| crystal | symmetry | functional | remark | ΔHf [eV/atom] |
|---|---|---|---|---|
| ordered Zr0.5Ti0.5CrN2 | P2/m, monoclinic | WC | doubtful: it includes the strain energy of another functional's geometry | -1.44 |